When HfCl4 adsorbed on a full inhibitor layer of butylphosphonic acid (bound by BuPO3H2 + OH* → PC4H10O3* + H2O; 3.3 per nm²) on amorphous HfO2 surface with an OH density of 6.7 nm⁻² (lateral cell area: 1.19 nm²) is calculated with optB88-vdW//r2SCAN+rVV10 (remark: not checked against measurements; it binds more strongly between the inhibitors; one patch of a glass that a learned potential made), the E_ads of the molecule (negative = bound) is -1.25 eV.